Calculated properties

[HSE06 ΔSCF on r2SCAN+rVV10 geometries] amorphous SiO2 surface with OH at an areal density of 4.1 nm⁻², Si atom (in SiH2; bonded to 2 H, and to O and Si of the surface) of reacted SiH2 (inserted into a surface Si-O bond), adsorbed at an areal density of 0.69/nm² (remark: not checked against measurements; one small patch, and a learned potential made the glass; the surface is metastable, as it has a lower form; other products may be lower): Si 2p3/2 binding energy shift relative to Si bonded to 2 H in gas-phase SiH2 = -1.16 eV
[r2SCAN meta-GGA] hexagonal Ga1 N1 in P63mc, #186, Ge substituting for Ga at the I2 intrinsic stacking fault on (0001), defect charge of +1 (remark: not checked against measurements): dopant segregation energy at the site closest to the fault plane, taken from the side of the polar fault with the lower dopant energy, negative values meaning segregation is favored = 0.097 eV, minimum segregation energy over sites near the planar fault, for the side of the polar fault on which the defect has the lower energy, negative if bound to the fault = 0.001 eV
[scalar-relativistic MP2] C + Ti system (two neutral atoms in free space), energies in the center-of-mass system, classical scattering by the repulsive branch of the lowest state identified (remark: not checked against measurements): transport cross-section σtr at E = 100 eV = 1.89 Å², transport cross-section σtr at E = 300 eV = 1.10 Å², transport cross-section σtr at E = 1000 eV = 0.474 Å², transport cross-section σtr at E = 3000 eV = 0.188 Å²
[LC-ωPBE-D3(BJ)/SMD//B3LYP-D4] the aqueous cleavage of the Si-N bond of Si(NHSiH3)(OH)2-NHSiH3 (a cluster model of silicon nitride) by water, 3 further explicit waters, in pure water, associative path (remark: this method missed its lab check; in ωB97M-V/SMD it lies below a neighboring minimum, so is no barrier from that side): free energy of the third transition state (Si-N bond breaking) with respect to the isolated reactants at 25 °C = 27.8 kJ/mol